DFT results

monoclinic ordered Sb2Se1.5Te1.5 (Pm), two-dimensional crystal, 2 layers; r2SCAN+D3(BJ); cleaving energy 0.33 J m-2
wurtzite CdTe (P63mc), Ga substituting for Cd, 12.5% Ga; DFT (r2SCAN); calculated width of the largest electronic gap close to EF 0.580 eV; calculated E_gap (HOMO-LUMO) 0.000 eV [experiment: CdTe (hexagonal, P63mc): optical gap = 1.41 eV (SILAR-grown polycrystalline film, 272 nm thick, grain size about 22 nm)]